DFT results

r²SCAN run on CdCl2 (cadmium chloride) in #43 finished: directionally averaged hole effective mass (harmonic mean) = 1.245 mₑ